Computed values

vdW-DF3-opt1 gives the (001) surface of Nb11W (Immm) (14.7 Å film) a density of electronic states g(E) within roughly 0.2 eV on either side of the Fermi level of 1.241 states/eV per atom.
SOGGA gives a (10-10)-oriented surface of AlTiSiN (P63mc) (7.4 Å thick layer) (remark: doubtful: the cells may differ in a second way, such as a distortion that only some of them made, so their differences needn't come from the stated change) a density of electronic states g(E) within roughly 0.2 eV on either side of the Fermi level of 0.670 states/eV per atom.
PBEsol predicts that a (010)-oriented surface of In2Au2Sn (P21/m) (9.4 Å thick layer) (remark: doubtful) has a density of electronic states g(E) within roughly 0.2 eV on either side of the Fermi level of 0.475 states/eV per atom.
r2SCAN+SOC predicts that a (11-20)-oriented surface of SrAu2Ga2Sn (P-3m1) (6.8 Å thick layer) has a density of electronic states g(E) within roughly 0.2 eV on either side of the Fermi level of 0.389 states/eV per atom.
BEEF-vdW predicts that a (10-10) slab of YRhZn (thickness ≈ 12 Å, indices referred to the ordered cell, Co substituted for the outermost Rh) has a density of electronic states g(E) within roughly 0.2 eV on either side of the Fermi level of 0.485 states/eV per atom.
r2SCAN gives the (10-10) surface of SrAu2AgZn2 (P-3m1) (7.7 Å film) a density of electronic states g(E) within roughly 0.2 eV on either side of the Fermi level of 0.357 states/eV per atom.
r2SCAN-L gives a (100)-oriented surface of Pd2Al (I4/mmm) (13.2 Å thick layer) (remark: doubtful) a density of electronic states g(E) within roughly 0.2 eV on either side of the Fermi level of 0.398 states/eV per atom.
r2SCAN predicts that the (001) surface of AgSn2Bi (P21/m) (11.1 Å film) has a density of electronic states g(E) within roughly 0.2 eV on either side of the Fermi level of 0.389 states/eV per atom.
HISS gives the (010) surface of GeSi3C3Sn (Amm2) (10.3 Å film) (remark: doubtful) a density of electronic states g(E) within roughly 0.2 eV on either side of the Fermi level of 0.209 states/eV per atom.
HSE06 gives TiAl5 (C2/m) a density of electronic states g(E) within roughly 0.2 eV on either side of the Fermi level of 0.512 states/eV per atom.
MVS gives CaPtZn2 (R3m) a density of electronic states g(E) within roughly 0.2 eV on either side of the Fermi level of 0.449 states/eV per atom and a Fermi-surface average of vF of 6.909 10⁵ m/s.
HSE12 gives a (110) slab of WIr (around 8 Å thick, {100} surface in the parent cubic setting, substitutional Ni on the outermost Ir sites) a density of electronic states g(E) within roughly 0.2 eV on either side of the Fermi level of 0.407 states/eV per atom.
r2SCAN gives a (110)-oriented surface of Mg4Pd5Cu (P4/mmm) (8.9 Å thick layer) (remark: doubtful) a density of electronic states g(E) within roughly 0.2 eV on either side of the Fermi level of 0.388 states/eV per atom.
PBEsol+D3(BJ) predicts that Ca3Sn (P63/m) has a density of electronic states g(E) within roughly 0.2 eV on either side of the Fermi level of 0.350 states/eV per atom.
HISS predicts that a (001)-oriented surface of Hf3TiIn (Cmcm) (8.7 Å thick layer) has a density of electronic states g(E) within roughly 0.2 eV on either side of the Fermi level of 0.723 states/eV per atom.
LDA gives a (101) slab of Nb2Co (approximately 10 Å thick, with Fe on the outermost Co sites) a density of electronic states g(E) within roughly 0.2 eV on either side of the Fermi level of 1.227 states/eV per atom.
PBEsol+SOC gives a (100)-oriented surface of TiCoAl (I4mm) (5.6 Å thick layer) a density of electronic states g(E) within roughly 0.2 eV on either side of the Fermi level of 1.176 states/eV per atom, a maximum site-projected spin moment of 0.901 μ_B and a maximum absolute site-resolved orbital moment m_orb of 0.070 μ_B.
r2SCAN gives a (110)-oriented surface of Mg2Au3Bi (P4/mmm) (7.1 Å thick layer) (remark: doubtful) a density of electronic states g(E) within roughly 0.2 eV on either side of the Fermi level of 0.369 states/eV per atom.
HSE06 predicts that a (010)-oriented surface of Sr3Mg2Au3Sn (Amm2) (13.5 Å thick layer) has a density of electronic states g(E) within roughly 0.2 eV on either side of the Fermi level of 0.516 states/eV per atom.
HSE06 gives Co2Pt2Ni5 (C2/m) a density of electronic states g(E) within roughly 0.2 eV on either side of the Fermi level of 0.292 states/eV per atom, an electron spin polarization in an energy window around EF of -33.12 % and a maximum site-projected spin moment of 2.222 μ_B.
HSE06 gives a (100) film of ZrPd2Cu (about 8 Å thick ({110} on the underlying tetragonal axes), with Au for the outermost Cu) a density of electronic states g(E) within roughly 0.2 eV on either side of the Fermi level of 0.651 states/eV per atom.
r2SCAN gives a (100)-oriented surface of SrCo2Ga5 (Immm) (9.9 Å thick layer) a density of electronic states g(E) within roughly 0.2 eV on either side of the Fermi level of 0.658 states/eV per atom.
SOGGA predicts that a (001) film of TiNiCu2 (about 10 Å thick ({001} on the underlying tetragonal axes), with Al for the outermost Cu) has a density of electronic states g(E) within roughly 0.2 eV on either side of the Fermi level of 0.471 states/eV per atom.
r2SCAN+SOC predicts that the (110) surface of ThSe (Pm-3m) (20.4 Å film) has a density of electronic states g(E) within roughly 0.2 eV on either side of the Fermi level of 0.751 states/eV per atom.